## Zn2Sb(BO3)3 [C2/c]
DD-r²SCANH with spin-orbit coupling results
theoretical band gap: 5.85 eV